Computed values

[r²SCAN+rVV10] Th5GeSe4 (Immm, No. 71): germanium 4p occupation number per atom = 2.9, band center ε_4p − EF of occupied Ge states = -2.24 eV, selenium 4p occupation number per atom = 4.2, band center ε_4p − EF of occupied Se states = -5.06 eV
[r2SCAN] Sr2AuIn2 (C2/m, No. 12) (remark: metallic, and in good metals electrons carry most of the heat): B/G = 2.70, vl = 3.06 km/s, vt = 1.52 km/s, vm = 1.71 km/s, Debye temperature = 163 K, minimum lattice thermal conductivity = 0.35 W/(m K)